Si-for-Nb substitution in amorphous Ni$_{60}$Nb$_{40}$, mean over sites | PBEsol on r2SCAN geometries (remark: not checked against measurements; a learned potential made the glass; only 1 site gave a value; sites were chosen for an easy hop of the host's atom) | barrier to hop into a neighbouring Nb vacancy 0.23 eV